Simulation summary

Within r²SCAN, Cu3(AsF6)F6 (Im-3m) is found to have a nearest neighbours (As–F) of 1.73 Å and a nearest neighbours (Cu–F) of 1.90 Å.